Computed values

Br4 Cd1 I2 In1 Tl1 (C2) / DFT-r2SCAN / unit-cell parameter a: 7.352 Å / cell parameter along the b axis: 12.31 Å / length of lattice vector c: 7.433 Å / crystallographic density D_x: 4.974 g/cm³ / mean NN distance: 2.831 Å / lattice angle β of the conventional cell: 94.02 degrees
Be1 Cs1 P1 (P-6m2) / DFT-PBEsol / Voigt–Reuss–Hill shear modulus: 32.03 GPa / E_Hill: 77.78 GPa / elastic stiffness coefficient c11: 116.2 GPa / elastic stiffness coefficient c12: 30.38 GPa / elastic stiffness coefficient c13: 7.15 GPa